First-principles data

* Si0.5Ge0.5(100)-(2×1), with one H on each dimer atom, etch step (*Ge)(*Si)(*SiH)GeF + HF(g) → (*Ge)(*SiH)GeF2 + *SiH (HF breaking the Ge-Si back bond), at the Ge that starts bonded to F at 1.77, Si at 2.40, Si at 2.46 and Ge at 2.44 Å, whose 2.40 Å bond breaks, 1.22 nm² cell: r²SCAN+rVV10 (remark: its k-points omit Γ, so the gap may be too wide; one random arrangement of the alloy) highest occupied orbital energy of the initial slab on the absolute vacuum scale -5.38 eV, pre-reaction lowest unoccupied energy level of the slab with respect to vacuum -3.73 eV
* amorphous InGaZnO₄ surface with 6.9 OH groups per square nanometer, reaction O-H* + ZnMe2 → O-ZnMe* + CH4 (first ligand exchange), A_cell = 1.16 nm²: r²SCAN+rVV10 (remark: one patch of a glass that a learned potential made) top of the slab's occupied states referenced to vacuum before the step -5.86 eV, lowest unoccupied energy level of the starting slab with respect to vacuum -3.99 eV, change in outward electric dipole moment per cell on forming the activated complex from the unreacted surface 0.26 e Å
* α-cristobalite SiO₂(101) surface with 4.9 single silanol groups/nm², reaction O-SiHCl2* + H2O → O-SiCl2(OH)* + H2 (co-reactant's ligand exchange; following O-H* + SiHCl3 → O-SiHCl2* + HCl; the grafted Si is bonded to one O of the surface), A_cell = 1.63 nm²: r²SCAN+rVV10 top of the slab's occupied states referenced to vacuum before the step -8.08 eV, lowest unoccupied energy level of the starting slab with respect to vacuum -1.37 eV, change in outward electric dipole moment per cell on forming the activated complex from the unreacted surface -0.67 e Å